Calculated properties

[r2SCAN, with half a hole] Y3AlO (Pm-3m), element: O, hole: half: energy of the first inflection point in the half-core-hole (HCH) oxygen K-edge XANES = 531.7 eV, half-core-hole (HCH) first-peak energy in O K-edge XAS = 532.37 eV, first-peak cross-section in the oxygen K-edge XAS calculated with a half core hole (HCH) = 0.946 Mb, photon energy of the strongest O K-edge X-ray absorption peak with half a 1s electron removed = 536.8 eV